Formula & Symmetry & System & Functional & Result & measured \\
\hline
R-Nb$_{2}$O$_{5}$ & - & +0.75% (100) biaxial strain & r2SCAN+rVV10 & m$_{e}$* 0.70 m_0 & Nb2O5 (α): electron mass 4 m_e (oxygen-deficient, n-type, Seebeck effect) \\
GaAl4BP6 & Cm & +2% uniaxial strain along [010] & MACE-MPA-0 (machine-learned potential) & atomic volume 19.5 A^3/atom & - \\